Calculated properties

With PBE+D3, we obtain for Sb4S3Te3 in Cm, monoclinic a volume per atom of 29 A^3/atom.